Computed values

formula	space group	system	method	remark	result
wolframite-type manganese(II) tungstate	-	(001) surface plane, 10.0 Å thick layer	r2SCAN meta-GGA	-	valence band maximum below the vacuum level 5.65 eV
Al2AsGa2P3	Cm, #8	(010) surface plane, 3.9 Å thick layer	GGA-PBE	-	valence band maximum below the vacuum level 5.71 eV
ordered CdSe0.75S0.25	P-43m, #215	indium incorporated on the cadmium sublattice (InCd), 1-in-16 replacement	r2SCAN+D4	doubtful: it includes the strain energy of another functional's geometry	ΔE_sub 0.84 eV
ordered PdSn0.5Ge0.5	Pmn21, #31	(100) surface plane, 3.6 Å thick layer	DFT-LDA	doubtful	density of electronic states g(E) within roughly 0.2 eV on either side of the Fermi level 0.773 states/eV per atom